greenockite (cadmium sulphide)
functional: r²SCAN+rVV10 with HSE06 band edges
p-type limit of EF − EV: -0.04 eV
n-type doping limit below the CBM: -0.81 eV

beta-silicon nitride (P63/m, #176), complex of a boron substitutional on silicon and a silicon antisite on the nitrogen site
functional: r²SCAN
remark: B_Si–Si_N(0) can rearrange into a lower defect; B_Si–Si_N can rearrange into a lower defect
(1+/0) donor level above the valence band: 1.16 eV

CaSc2O4 (Cmcm), Cl on O's site, site 4c at 0 0.45 0.25
functional: r²SCAN with HSE06 band edges
remark: further charges may be stable
no. of unpaired electrons for defect charge +1: 0.00
no. of unpaired electrons for defect charge 0: 1

Mo3S4 (P-1)
functional: r²SCAN
minimum Mo–S interatomic distance: 2.36 Å

wolframite-type scandium tantalate, tantalum antisite on the scandium site
functional: HSE
remark: further charges may be stable
spectral width of the emission at T = 300 K (h⁺ capture, initial q = +1): 0.69 eV

orthorhombic AlZn2O2N (Cmc21, #36), fluorine substitutional on oxygen
functional: HSE
(1+/0) donor level above the valence band: 3.26 eV
(1+/0) donor level below the conduction band: 0.05 eV

Cs3AsS4 (Pnma), Ho on Cs's site, site 8d at 0.04 0.54 0.3
functional: r²SCAN+rVV10 with HSE06 band edges
remark: further charges may be stable
spectral width of the emission at T = 300 K (h⁺ capture, initial q = +1): 0.56 eV

monoclinic Ti-W compound TiW (P21/m, #11), (001)-oriented surface, top layer Ti3W, then 4 W
functional: r²SCAN
γ_surf: 2.24 J m⁻²

cubic tin vanadium sulfide (SnV4S8) (F-43m, #216), (210)-oriented surface, top layer S, then S (out of 3 S), V, 2 S (out of 3 S), V and Sn, from the bulk band edges
functional: r²SCAN
IP: 5.48 eV

Na8Ga2O7 (P21/c), N on O's site, site 4e at 0.4 0.7 0.72
functional: r²SCAN with HSE06 band edges
zero-phonon transition energy for hole capture by the q = -1 defect: 2.43 eV
structural relaxation energy after a defect of charge -1 captures a hole: 1.04 eV
mean energy of the phonons coupled to hole capture by a centre of charge -1: 47 meV
lower-bound estimate of the Huang–Rhys parameter S for hole trapping in charge state -1: 22.3
classical activation barrier to radiationless hole capture at a centre of charge -1: 0.46 eV
Eem (radiative h⁺ capture, initial charge -1): 1.39 eV

monoclinic zirconium dioxide, complex of a carbon substitutional on oxygen and a fluorine interstitial defect
functional: HSE
remark: C_O–F_i(+2) can rearrange into a lower defect; C_O–F_i can rearrange into a lower defect; F_i can rearrange into a lower defect
E_bind for (C_O-F_i)²⁺ formed from C_O³⁺ + F_i¹⁻ (positive if bound): 2.03 eV

YFeNi4 (Cmmm), (001) surface, ending in FeNi2 over YNi2 and, on the other side, ending in YNi2 over FeNi2
functional: r²SCAN
mean surface excess energy per unit area: 2.23 J m⁻²
mean direction-averaged surface stress (tensile positive): 1.3 N/m

Ca3In2Si3O12 (Ia-3d), Ca on In's site
functional: HSE
(1+/1−) transition level above the valence band: 1.00 eV
(1+/1−) transition level below the conduction band: 4.66 eV

calcite-type cobalt carbonate, (01-18)-oriented surface, top layer O, then CoCO
functional: r²SCAN+U
filled surface-state position with respect to the VB maximum: 0.47 eV
azimuthally averaged tensile surface stress: 0.8 N/m

tetragonal YOF (P4/nmm), (100) surface, ending in YOF over YOF, from the bulk band edges
functional: r²SCAN
electron affinity: 0.11 eV

monoclinic C16H12CdCl2N4O2 (C2/c, #15), (001)-oriented surface, top layer H, then H and H, from the bulk band edges
functional: r²SCAN+rVV10
electron affinity: 2.33 eV

monoclinic ditellurium pentoxide (P21, #4), (001)-oriented surface, top layer O, then Te
functional: r²SCAN
γ_surf: 0.55 J m⁻²

α-zinc pyrovanadate, nitrogen substitutional on oxygen, 8f (0.22, 0.27, 0.36)
functional: r²SCAN with HSE06 band edges
zero-phonon energy for electron capture at a centre of charge 0: 2.11 eV
reorganization energy for electron capture by the q = 0 defect: 0.79 eV
⟨ħω⟩ (e⁻ capture, initial q = 0): 82 meV
Huang–Rhys factor S (lower bound, electron capture, q = 0): 9.7
classical CC-diagram barrier to nonradiative electron trapping by a defect of charge 0: 0.54 eV
peak photon energy emitted if electron capture by the 0 charge state is radiative: 1.32 eV

tetragonal BeCu2GeS4 (I-42m, #121), (101)-oriented surface, top layer a half-occupied layer of Be, then S
functional: r²SCAN
γ_surf: 0.74 J m⁻²

orthorhombic lanthanum nickel carbide (Amm2, #38)
functional: r²SCAN
shortest C–C distance: 1.36 Å
minimum Ni–C interatomic distance: 1.97 Å
minimum La–C interatomic distance: 2.81 Å

rhombohedral calcium bismuth hafnium oxide (CaBi2HfO6) (R3, #146), hydrogen interstitial defect
functional: HSE
(1+/1−) transition level above the valence band: 2.92 eV
(1+/1−) transition level below the conduction band: 1.37 eV

hexagonal scandium ruthenium germanide (ScRuGe) (P-62m, #189), (11-21)-oriented surface, top layer RuGe, then Sc and, on the other side, top layer 2 Ge, then 2 Sc
functional: r²SCAN
mean surface excess energy per unit area: 1.80 J m⁻²
mean direction-averaged surface stress (tensile positive): 1.6 N/m

tetragonal barium lanthanum zinc sulfide (BaLa2ZnS5) (I4/mcm, #140), zinc vacancy
functional: DD-RSH-CAM
(2+/0) transition level above the valence band: 0.83 eV
(2+/0) transition level below the conduction band: 1.79 eV
(0/2−) transition level above the valence band: 1.12 eV
(0/2−) transition level below the conduction band: 1.51 eV

zircon-type calcium chromate, calcium self-interstitial, defect formation energy minimized over growth conditions
functional: r²SCAN with HSE06 band edges
remark: further charges may be stable
formation energy at the VBM for charge state +2: -3.42 eV
formation energy at the VBM for charge state +1: -0.96 eV
formation energy at the VBM for charge state 0: 2.16 eV

Sc3RuC4 (Immm)
functional: r²SCAN
calculated E_gap: 0.00 eV

monoclinic YAM (P21/c, #14), aluminum vacancy, reduced coordinates (0.22, 0.18, 0.63), position 4e
functional: r²SCAN with HSE06 band edges
remark: further charges may be stable
no. of unpaired electrons for defect charge +3: 0.00
no. of unpaired electrons for defect charge +2: 1
no. of unpaired electrons for defect charge +1: 0.00
no. of unpaired electrons for defect charge 0: 1
no. of unpaired electrons for defect charge -3: 0.00

orthorhombic Bi2SeS2 (Immm, #71), (101)-oriented surface, top layer a half-occupied layer of Se, then S, from the bulk band edges
functional: r²SCAN+rVV10
IP: 5.61 eV

CaP4O11 (Cmce), N on O's site, site 16g at 0.1 0.01 0.27
functional: r²SCAN with HSE06 band edges
zero-phonon energy for electron capture at a centre of charge 0: 4.85 eV
reorganization energy for electron capture by the q = 0 defect: 1.33 eV
⟨ħω⟩ (e⁻ capture, initial q = 0): 93 meV
classical CC-diagram barrier to nonradiative electron trapping by a defect of charge 0: 2.32 eV
peak photon energy emitted if electron capture by the 0 charge state is radiative: 3.51 eV
emission FWHM at 300 K for electron capture in charge state 0: 0.85 eV

Cu2ZnGeTe3S (Cm), Sb on Ge's site
functional: r²SCAN+rVV10 with HSE06 band edges
remark: further charges may be stable
zero-phonon transition energy for hole capture by the q = 0 defect: 0.27 eV
structural relaxation energy after a defect of charge 0 captures a hole: 0.09 eV
mean energy of the phonons coupled to hole capture by a centre of charge 0: 15 meV
lower-bound estimate of the Huang–Rhys parameter S for hole trapping in charge state 0: 6.0
classical activation barrier to radiationless hole capture at a centre of charge 0: 0.09 eV
Eem (radiative h⁺ capture, initial charge 0): 0.18 eV

Zn0.625Mg0.375Se (P63mc, #186), randomly mixed alloy
functional: r²SCAN+rVV10
mean nearest-neighbour Mg–Se distance: 2.55 Å
mean nearest-neighbour Zn–Se distance: 2.46 Å

monoclinic yttria (C2/m, #12), magnesium substitutional on yttrium, lattice site 4i, frac. coords [0.47, 0, 0.19]
functional: r²SCAN with HSE06 band edges
(0/1−) acceptor level above the valence band: 1.02 eV
(0/1−) acceptor level below the conduction band: 4.59 eV

bulk 2H-tungsten diselenide (P63/mmc, #194), Pd_i diffusion, net charge 0
functional: HSE
migration energy in the (0 0 1) plane: 0.62 eV